DFT results

Calculations on InGaAlAs₃ [P3m1] (-0.75% [112̄0] uniaxial strain) with GFN1-xTB (tight binding) yield a strain energy of 0.263 meV atom⁻¹ and a tension-positive uniaxial stress of -0.457 GPa.